r2SCAN gives HfAu₂Zn₈ in Immm, No. 71 an average QTAIM charge of Hf of 1.45 e, an average QTAIM charge of Au of -0.96 e and an average QTAIM charge of Zn of 0.06 e.
r2SCAN+rVV10 predicts that Ba₂Sc₂Ge₂O in I4/mmm, No. 139 has an average QTAIM charge of Ba of 1.16 e, an average QTAIM charge of Sc of 1.62 e, an average QTAIM charge of Ge of -2.04 e and an average QTAIM charge of O of -1.49 e.